Calculated properties

an O vacancy with added H near the interface of amorphous HfO2 on amorphous InGaZnO4, 1.9 Å into the amorphous HfO2 from interface 1 by HISS (remark: one site in one model; shallow levels aren't counted; the passivant doesn't stay bonded at the defect; includes a wider rearrangement of the stack) → stable charge across the gap of amorphous InGaZnO4 3 e
substitutional tin (Sn_Ga) with additional hydrogen near the a-Al2O3/a-InGaZnO4 heterointerface, in the amorphous InGaZnO4, 0.6 Å away from interface 1 by DFT-HSE06 (remark: one site in one model; shallow levels aren't counted) → stable charge across the gap of amorphous InGaZnO4 2 e
V_O with added F near the a-SiO2/a-InGaZnO4 interface, in the amorphous InGaZnO4, 2.2 Å away from interface 2 by DFT-r2SCAN (remark: one site in one model; shallow levels aren't counted) → stable charge across the gap of amorphous InGaZnO4 1 e